Computed values

Task: estimate the r2SCAN+D3(BJ) result for SnPtS2Te2 (space group P3m1).
Answer: energy of formation -0.46 eV per atom

Q: What does DD-r2SCANH give for potassium sulfhydrate (space group Pmc21)?
A: The calculated band gap is 6.23 eV.